Task: estimate the PBEsol+D3(BJ) result for the (001) surface of BaH2 (space group Pnma) (7.8 Å film).
Answer: E_vac − E_CBM 1.06 eV

Q: What does GGA-PBE give for the (11-20) surface plane of IGZO (space group R3m) (5.0 Å film)?
A: The E_vac − E_CBM is 4.79 eV.

Q: What does SCAN give for the (100) surface plane of C1 Ge2 Si5 (space group I-4) (5.3 Å film)?
A: The E_vac − E_CBM is 4.34 eV.

Q: What does r2SCAN+rVV10 give for a two-dimensional (2D) nanosheet of Pt2 S6 Sn1 (space group P-31m) (1 layer)?
A: The E_vac − E_CBM is 4.46 eV.

Q: What does GGA-PBEsol give for a two-dimensional (2D) nanosheet of Janus PtSSe (1 layer) (remark: doubtful)?
A: The E_vac − E_CBM is 4.84 eV.

Task: estimate the vdW-DF-C09 result for a two-dimensional (2D) nanosheet of α-platinum(IV) oxide (space group P-3m1) (2 layers).
Answer: E_vac − E_CBM 5.73 eV

Task: estimate the rVV10 result for a two-dimensional (2D) nanosheet of ordered MoTe1.5S0.5 (space group Cm) (2 layers) (remark: doubtful).
Answer: E_vac − E_CBM 4.74 eV

Q: What does r²SCAN give for the (11-20) surface plane of O3-potassium chromium disulfide (7.2 Å film)?
A: The E_vac − E_CBM is 3.21 eV.

Task: estimate the GGA-PBEsol result for the (11-20) surface plane of Si2 Sn1 (space group P3m1) (4.1 Å film, hydrogen-capped).
Answer: E_vac − E_CBM 3.05 eV

Q: What does GGA-PBE give for the (100) surface of Al2GaPAs2 (space group Imm2) (4.0 Å film)?
A: The E_vac − E_CBM is 3.66 eV.

Q: What does GGA-PBE give for the (010) surface plane of As1 Ga1 In1 P1 (space group Cm) (8.3 Å film)?
A: The E_vac − E_CBM is 3.91 eV.

Q: What does DFT-LDA give for the (11-20) surface plane of Ag1 Ga1 Se1 Te1 (space group P3m1) (3.8 Å film) (remark: doubtful: the cells may differ in a second way, such as a distortion that only some of them made, so their differences needn't come from the stated change)?
A: The E_vac − E_CBM is 4.25 eV.

Task: estimate the GGA-PBEsol result for the (11-20) surface plane of ordered ZnSe0.4Te0.6 (space group R3m) (8.4 Å film).
Answer: E_vac − E_CBM 3.59 eV

Q: What does GGA-PBE give for a thin (110)-oriented layer of gallium antimonide (about 9 Å thick)?
A: The E_vac − E_CBM is 4.01 eV.

Task: estimate the HSE06@PBE result for the (100) surface plane of ordered Hf0.5Zr0.5O2 (space group I-4m2) (6.0 Å film).
Answer: E_vac − E_CBM 2.08 eV

Task: estimate the optB88-vdW result for a two-dimensional (2D) nanosheet of ordered W0.5Mo0.5S2 (space group Pm) (1 layer).
Answer: E_vac − E_CBM 4.35 eV